Computed values

We ran r²SCAN on Cu on In's site at the P core of the 30° Shockley partial in InP (F-43m) (Burgers vector 1/6⟨112⟩, line along ⟨110⟩, glide plane (111), core structure: glide set, with its core atoms paired along the line, one defect per 16.7 Å of line) and found that its shortest interatomic distance to Cu at the core in charge state -1 is 2.32 Å, its Löwdin charge on Cu at the dislocation core in charge state -1 is 0.81 e, its m_Hirshfeld(Cu) at the dislocation core, q = -1 is 0.28 Bohr magnetons, its distance from the dislocation core center to the most stable site, q = -1 is 2.0 Å and its excess Voronoi volume of its most stable site in the clean dislocation core, for charge state -1 is 9.8 %. When a C atom (in C8H19MoN2S; bonded to N and 3 C; one of 2 alike) of the adsorbed product of the step O-Mo(NtBu)2(NMe2)* + H2S → O-Mo(NtBu)2(SH)* + HNMe2 (earlier: Mo(NtBu)2(NMe2)2 binds at O-H and loses NMe2 as HNMe2) on α-cristobalite SiO2(101) slab with single (Q3) silanols at a coverage of 4.9 nm⁻² (coverage 0.61 per nm²) is calculated with PBEsol ΔSCF on r²SCAN+rVV10 geometries (remark: not checked against measurements; the product may have lower forms), the core-level C 1s binding-energy shift (relative to C bonded to N and 3 C in gaseous Mo(NtBu)2(NMe2)2) is 0.28 eV. When the TaSi2(10-12) slab with one Ir atom substituted at the Ta site 0.8 Å below its Si-terminated surface is calculated with rev-vdW-DF2 (remark: this method missed its lab check on pure metals), the substitution energy of Ir for Ta relative to bulk Ir and bulk Ta is -0.18 eV and the segregation energy relative to the equivalent site 4.2 Å below the surface (negative if this site is favored) is -1.28 eV. We ran HSE06 on complex of one oxygen vacancy and 2 fluorine atoms near the a-SiO2/a-InGaZnO4 interface (0.3 Å into the amorphous SiO2 from interface 1) (remark: one site in one model; a nearby site is lower; a lower state of another sort isn't counted; not checked against measurements) and found that its binding energy of 2 F atoms relative to separate interstitials 3.8 Å into amorphous SiO2 (positive if bound), Fermi level at the amorphous InGaZnO4 valence-band edge is 4.66 eV. When one oxygen atom introduced into the amorphous Ti38B25N37 structure (mean over cells, no tunneling) is calculated with r²SCAN + harmonic transition-state theory (remark: not checked against measurements; a cell of the glass isn't fully settled; the settled glass's own saddles weren't calculated, which makes the barrier unsure; mostly host atoms move at a saddle, so the prefactor is poor; a most stable site has a host atom moved to another place, and a lower one may have been missed; a site's energy may be too low, if the glass itself settled; for H in metallic glasses such barriers are mostly above the measured ones; a learned potential made the glass; may be off by several orders of magnitude), the log₁₀[D(25 °C)/(m²/s)] is -63.7, the log₁₀[D(100 °C)/(m²/s)] is -52.3 and the log₁₀[D(400 °C)/(m²/s)] is -32.0. We ran r²SCAN+rVV10 on rescaled r²SCAN geometries on F trapped at a vacancy of Mo in MoSi2 (I4/mmm, #139) (F next to 1 Si, including the vacancy's formation, F taken from HF with release of H2, removed Mo referred to the pure element) (remark: not checked against measurements; vacancy energies converge slowly with the cell's size in this crystal) and found that its heat of solution without zero-point correction is 4.86 eV and its energy of solution corrected for zero-point vibrations using r2SCAN frequencies is 4.81 eV. When substitutional Mg on the Al site paired with substitutional Ga on the Al site in AlN (charge 0, spin 1/2, about Cs symmetry, nucleus: Ga with 4 N at 1.92 to 1.96 Å, part of the defect, 1.96 Å from the atom with the most spin) is calculated with PBEsol on HSE06 geometries, the C_Q(⁶⁹Ga) is 15.4 MHz and the net spin within the atom's Voronoi cell is 0.000 electrons. When an O vacancy with added 2 H near the interface of Si4O5N2 on Si(001) (0.6 Å into the Si from interface 2) is calculated with HISS (remark: one site in one model; one charge is only metastable; a nearby site is lower; a lower state of another sort isn't counted; the same calculation in HSE06 missed its lab check), the +1/0 CTL with respect to the VBM of Si is -0.82 eV. When an Al atom (bonded to 4 O at 1.76 to 1.80 Å; 2.5 Å from the defect's centre; 1.6 Å into the amorphous Al2O3 from the interface at the N face (000-1) of GaN) at an N vacancy (charge +1; 0.9 Å into the GaN from the interface at the N face (000-1) of GaN) in a stack of Al2O3 on GaN(0001) is calculated with HSE06 ΔSCF (remark: atoms' shifts narrowly missed their lab check; one small model of the interface; the glass has partly ordered; the frozen core made Al's shifts 12% off in test molecules), the Al 2p binding energy shift with respect to the same atom without the defect is 0.74 eV. We ran r²SCAN ΔSCF on r²SCAN+rVV10 geometries on a C atom (in C3H9Si; bonded to 3 H and Si; one of 3 alike) of the adsorbed product of the step SiMe3(NHSiMe3) → SiMe3* + NHSiMe3* on pristine TiN(100) (coverage 0.86 per nm²) (remark: its lab check passed, but had no case like this; the program warned about the relaxation's electronic state; the product may have lower forms; the hole is probably overscreened in this small cell) and found that its C 1s core-level binding energy (CLBE, Fermi-level reference, aligned to one measured peak) is 285.40 eV. We ran optB88-vdW//rev-vdW-DF2 on atomic H adsorbed on Si-terminated CoSi2(111) precovered with 1.3 iPr-amd per nm² (1.49 nm² cell, iPr-amd: N,N'-diisopropylacetamidinate) (remark: the same calculation in rev-vdW-DF2 missed its lab check on clean surfaces; the clean surface's cell may differ in width) and found that its ΔΔE_ads vs. clean surface (positive = weaker binding) is 0.00 eV. We ran r²SCAN-D4/SMD//B3LYP-D4 on neutral aqueous hydrolysis of Ge(OH)3–OGe(OH)3 (a cluster mimicking GeO2) at the Ge–O bond (2 further explicit waters, in pure water, associative path) (remark: this method missed its lab check) and found that its largest free energy barrier at 25 °C measured from the reactants or any preceding minimum is 44.4 kJ/mol and its log10 of the Eyring rate constant per bond (s⁻¹) in pure water at 25 °C is 5.0. We ran ωB97M-V/SMD//B3LYP-D4 on the intermediate in the aqueous cleavage of the Si-Ge bond of SiH2(GeH3)-GeH3 (a cluster model of SiGe) by water (2 further explicit waters, in pure water, direct path with no adduct; at this point: with the bond broken and a new group on the center) and found that its IAO partial charge of the central Si is 0.87 e, its IAO charge on the leaving Ge is -0.34 e and its Wiberg bond order of the new Si–O bond is 0.71. We ran r²SCAN on an O atom (bonded to 4 Zn; 1.88 Å from the defect) at an O vacancy (charge +2; the missing O was bonded to 4 Zn; nearest metals Zn at 1.6 Å, Zn at 1.9 Å, Zn at 2.2 Å, Zn at 2.5 Å and Zn at 3.1 Å) in amorphous Ga-Zn oxide (Ga:Zn = 1:5) (remark: such values missed their lab check; a learned potential made the glass; includes a lasting rearrangement of the glass) and found that its ¹⁷O quadrupolar coupling constant C_Q is 3.24 MHz and its EFG tensor asymmetry is 0.68. When missing O atom near the interface of amorphous Hf0.5Zr0.5O2 with amorphous SiO2 (0.3 Å into the amorphous Hf0.5Zr0.5O2 from interface 1, total charge 0, reaction: the O vacancy + H2 → 2 H on its cations) is calculated with HSE06 (remark: one path at one site in one model; the H2 is bound to the site; not checked against measurements), the energy of the transition state with respect to the neutral site plus free H2 is 0.68 eV and the final-state energy relative to the isolated neutral site and gas-phase H2 is -0.60 eV. We ran HISS on F in an interstitial position paired with substitutional Sc on the Ga site in GaN (net spin 0 μB at charge +1 and 1 μB at charge 0) (remark: the same atoms are lower as another defect; a lower electronic state was found; one charge is never the lowest (negative U); one vibration describes it poorly; such values missed their lab check) and found that its Huang–Rhys factor in charge state +1, starting from the geometry of charge state 0 is 73, its 1D effective phonon energy ħΩ, charge +1, +1/0 CCD is 27 meV and its 1D effective phonon energy ħΩ, charge 0, +1/0 CCD is 36 meV. When the polar Pca2₁ phase of HfO2 with 3.12 cat.% Sr and compensating vacancies on 1.56% of O sites ((001) film at +2% biaxial strain, one quasi-random Hf31SrO63 cell, uniform polarization reversal with oxygen crossing the cation planes, through Pbcm) is calculated with HSE06 on r²SCAN+rVV10 geometries, the calculated energy gap (at the transition state) is 4.67 eV. We ran LC-ωPBE on the polar-face SiO2/4H-SiC interface with a C adatom dangling bond over a second-layer C, backed by three Si (0.5 Å into the amorphous SiO2 from interface 1, the Si face, (0001), of 4H-SiC against SiO2, total charge 0, reaction: among the atoms of C• + H2O, a step that breaks Si-C and O-H and forms C-H) (remark: one path at one site in one model; the start is hardly a minimum; not checked against measurements) and found that its E_FS − E_IS is -3.47 eV. When the ligand-exchange pathway from SiF4 + SiH(CH3)3 to SiHF3 + SiF(CH3)3 in the gas phase is calculated with PBE0-D3(BJ)//ωB97X-D3(BJ) (remark: not checked against measurements), the enthalpy of reaction at 298 K is -10.2 kJ/mol. We ran r²SCAN on diffusion of the pair of substitutional Cu and a vacancy on Al sites along the Σ5 (210)[001] symmetric tilt grain boundary in L12 Al3Sc (remark: not checked against measurements) and found that its migration barrier along [001] is 0.91 eV, its migration barrier along [1-20] is 1.58 eV, its lowest activation energy for migration along the boundary minus that in the bulk is -0.24 eV and its migration barrier in the easiest direction minus the bulk's, plus the segregation energy is -1.75 eV. We ran HSE06 on r²SCAN geometries on an O atom (bonded to 1 In, 1 Ga and 2 Zn; 2.97 Å from the defect) at an O vacancy with one H 3.4 Å away (charge -1; as H on metal; the missing O was bonded to 3 In and 1 Ga; the metals nearest to the vacant site are Ga at 1.5 Å, Zn at 1.9 Å, Ga at 2.2 Å, Zn at 3.2 Å and Ga at 3.3 Å) in InGaZnO4 with an amorphous structure (remark: such values missed their lab check; a learned potential made the glass; metals trap two of the electrons, and in HSE06 such forms are almost never as stable as charge +1) and found that its ¹⁷O quadrupolar coupling constant C_Q is -2.68 MHz. When bulk diffusion of Ta in Cu is calculated with r²SCAN (remark: this method missed its lab check), the E_m of the Ta–vacancy complex on Cu sites is 0.77 eV. We ran transition-state theory on r²SCAN+rVV10 on one Hf adatom at the triangular-microfaceted B step of the Ag(111) surface (remark: this method missed its lab check on barriers; a lower route may have been missed; the adatom is metastable, as it's lower once it enters or rearranges the surface) and found that its rate constant k(25 °C) per path for descent of the step by hopping is 0.095 s⁻¹, its rate constant k(100 °C) per path for descent of the step by hopping is 41 s⁻¹, its rate constant k(250 °C) per path for descent of the step by hopping is 42000 s⁻¹ and its rate constant k(400 °C) per path for descent of the step by hopping is 1.9e+06 s⁻¹. We ran PBEsol on the band of the symmetric Si-N stretch of NH bonded to two Si (mixed with the symmetric Si-C stretch of CH3 bonded to Si; rock of CH3 bonded to Si; one mode per cell) at the reacting site after the step N-H* + SiMe2(NMe2)2 → N-SiMe2(NMe2)* + HNMe2 on β-Si3N4(0001) with 6.0 NH2 and 6.0 NH per nm² (1.5 nm² cell) (remark: the product may have lower forms) and found that its average bond length for the stretching mode is 1.727 Å.